* substitutional indium (In_Hf) near the interface in an amorphous HfO2-on-In2O3 stack, both layers amorphous, 0.4 Å from interface 1 in a-HfO2, coordinated by 6 O: HISS (remark: one site in one model; a metastable level in HSE06; not converged with the cell's size; the same calculation in HSE06 missed its lab check) transition level above valence band of amorphous In2O3 (0/-1) 1.50 eV